Calculations on vacancy-compensated B-doped HfO₂ (monoclinic, P21/c) with 6.25% B on cation sites and 1.56% vacancies on O sites (stress-free, one quasi-random Hf30B2O63 cell) with r2SCAN (remark: not checked against measurements) yield a ΔE relative to the polar Pca2_1 phase of -60.0 meV per formula unit.